Calculated properties

[r2SCAN+rVV10] K2TaNbTe4 (space group P-6m2), (11-20) surface: surface energy per unit area = 0.49 J/m2
[r2SCAN+rVV10] hexagonal dithallium selenide (space group P6_3/mmc): atomic volume = 32.6 Å3/atom
[r²SCAN] tetragonal CuMg2AlTe4 (space group I-4): shear modulus = 19 GPa, Young's modulus (Y) = 49 GPa
[r²SCAN] orthorhombic TlHf2S4 (space group Pnma): mass per unit volume = 7.45 g/cm³, signed distance to the hull of all other phases (positive above) = 67 meV/atom, cohesion energy = 5.29 eV per atom, Fermi-level density of states = 0.41 per eV per atom
[r²SCAN] trigonal Rb2Mg3Mo6O16 (space group P-3m1): formation energy from the elements = -2.30 eV per atom
[derived from HSE06, and from the study of self-trapping (r2SCAN, with the carrier's self-interaction removed), with any spin-orbit correction] Na4Al3Ge3O12(NO2) (space group P-4): computed band gap (including any spin-orbit correction) minus the self-trapped hole level depth = 1.22 eV
[r2SCAN+rVV10] rhombohedral Ba2YCu2Si2 (space group R-3m): shear modulus = 13 GPa, Young's modulus (Y) = 35 GPa
[r²SCAN] trigonal TaSbO4F2 (space group P-3m1): mass per unit volume = 5.67 g/cm³, signed distance to the hull of all other phases (positive above) = 39 meV/atom, cohesion energy = 5.42 eV per atom
[r2SCAN+rVV10] monoclinic Ni12GaTe20Cl3 (space group C2/m): mass per unit volume = 6.72 g/cm³, signed distance to the hull of all other phases (positive above) = 35 meV/atom, cohesion energy = 3.56 eV per atom, Fermi-level density of states = 0.47 per eV per atom
[r²SCAN] rhombohedral Cs6Pt5(02-21) slab (space group R-3): surface energy per unit area = 0.34 J/m2
[HSE06] rhombohedral BaGe(BO3)2 (space group R-3c): computed band gap = 6.18 eV
[r²SCAN] triclinic GdLu7Mo12O48 (space group P1): formation energy from the elements = -2.69 eV per atom
[r²SCAN] trigonal dimanganese boride (space group P-3m1): formation energy from the elements = -0.01 eV per atom; vs measured: Mn2B (tetragonal, I4/mcm): formation enthalpy = -91.6 kJ/mol, or -0.316 eV/atom (298 K)
[r²SCAN] orthorhombic BaAl4S7 (space group Pmn2_1): bulk elastic modulus = 35 GPa
[r²SCAN] orthorhombic Cr2VBO6 (space group Pna2_1): bulk elastic modulus = 211 GPa
[r²SCAN] orthorhombic Ti2CuZnGe2 (space group Pmn2_1): mass per unit volume = 6.90 g/cm³, signed distance to the hull of all other phases (positive above) = 72 meV/atom, cohesion energy = 4.16 eV per atom, Fermi-level density of states = 0.50 per eV per atom